DFT results

W3TaMo2B2P2 in Pm, monoclinic by PBEsol -> DOS near EF (about ±0.4 eV) 0.526 states/eV per atom, W3Mo3B2P2–W3Ta3B2P2 mixing energy (Amm2 endmembers as reference) 9.924 meV atom⁻¹
NaBi in P4/mmm, Ti substituting for Na, 1 in 16 by PBE -> DOS near EF (about ±0.4 eV) 0.404 states/eV per atom, near-EF spin polarization 15.83 %, total spin moment per cell 0.929 μ_B, largest atomic spin magnetic moment 0.941 μ_B
Hf4Al2CN in P-3m1, trigonal, neutral C antisite on the N site, 32-atom cell by LDA -> DOS near EF (about ±0.4 eV) 0.337 states/eV per atom
Cd3HgZnTe5 in Cm, monoclinic, (010) surface plane, 6.8 Å film by PBEsol -> ⟨dNN⟩ 2.703 angstrom, extent of the slab's atomic coordinates along the surface normal 4.990 angstrom, closest atom–atom distance 2.573 angstrom
Ta3N5 in Cmcm, (001) surface, 15.4 Å film by HSE06@PBE -> theoretical Eg^dir 2.583 eV
molybdenum mononitride in P63/mmc, hexagonal, Ti at the Mo position (site 1 of 2), 1 in 16 by PBE -> DOS near EF (about ±0.4 eV) 0.377 states/eV per atom
NaPt3B in P6/mmm, hexagonal, neutral Na-site vacancy (14-fold site), 30-atom cell by rSCAN -> DOS near EF (about ±0.4 eV) 0.283 states/eV per atom
Pb2ZrTiO6 in Amm2, (010) surface, 8.0 Å film by PBE -> VBM depth below vacuum 5.10 eV
CdZnS2 in R3m, (11-20) surface, 8.0 Å film by HSE06@PBE -> theoretical energy band gap 2.93 eV
3R-calcium disilicide, (10-11) surface plane, 16.1 Å film by revPBE -> DOS near EF (about ±0.2 eV) 0.375 states/eV per atom
YAgTe2 in P-421m, (100) surface, 17.3 Å film by PBE -> VBM depth below vacuum 5.22 eV
ordered PdGe0.5Si0.5 in Pmn21, orthorhombic, (100) surface plane, 3.5 Å film by PBEsol -> ⟨dNN⟩ 2.330 angstrom, extent of the slab's atomic coordinates along the surface normal 2.320 angstrom, closest atom–atom distance 2.270 angstrom
Sc2VN3 in P-3m1, trigonal, (10-10) surface plane, 7.9 Å film by LDA -> theoretical energy band gap 0.00 eV
TiGeSi in F222, orthorhombic by PBEsol -> DOS near EF (about ±0.4 eV) 0.376 states/eV per atom
Sn2SiGe3 in Imm2, orthorhombic by PBE -> theoretical energy band gap 0.00 eV
NaCl-type silver(I) chloride, (110) surface plane, 21.2 Å film by r2SCAN+rVV10 (remark: doubtful: it includes the strain energy of another functional's geometry) -> specific surface energy 0.55 J/m2